DFT results

r2SCAN+rVV10 run on Zr2NaK3Te6 (C2/m) finished: ΔEf = -1.21 eV atom⁻¹
r2SCAN+D3 run on KNaH4N6O18 (P1) finished: magnetic moment = 0.00 μB per atom